HISS run on V_O near the interfaces of SiO2 on the two polar faces of 4H-SiC, 3.5 Å into the amorphous SiO2 from interface 1, the Si face, (0001), of 4H-SiC against SiO2, total charge 0, reaction: Si-Si + H2 → Si-H + H-Si (remark: one path at one site in one model; not checked against measurements) finished: activation energy of the forward reaction = 1.99 eV, reverse barrier = 3.37 eV, EFS − EIS = -1.38 eV
r²SCAN run on a Si dangling bond (backed by three O) near the interface of SiO2 on Si(111), 4.8 Å into the amorphous SiO2 from interface 2, total charge 0, reaction: Si• + H2 → Si-H + H (remark: one path at one site in one model; the same calculation in HSE06 missed its lab check) finished: activation energy of the forward reaction = 0.35 eV, reverse barrier = 0.15 eV, EFS − EIS = 0.20 eV